Task: estimate the r2SCAN result for interstitial N in Os (P63/mmc) (under 1 bar of N2, if no compound forms) (remark: this method missed its lab check on heats of solution).
Answer: common logarithm of the equilibrium N-to-host atom ratio in solid solution at 100 °C -49.2, common logarithm of the equilibrium N-to-host atom ratio in solid solution at 400 °C -29.3 and common logarithm of the equilibrium N-to-host atom ratio in solid solution at 800 °C -20.1

Q: What does PBEsol on rescaled r²SCAN geometries give for a N interstitial in vanadium aluminum carbide V2AlC (P6_3/mmc) (N2 partial pressure of 1 bar, provided no compound precipitates) (remark: not checked against measurements; beyond the dilute limit, so only a formal value)?
A: The common logarithm of the equilibrium N-to-host atom ratio in solid solution at 100 °C is 5.7, the common logarithm of the equilibrium N-to-host atom ratio in solid solution at 400 °C is 0.8 and the common logarithm of the equilibrium N-to-host atom ratio in solid solution at 800 °C is -1.4.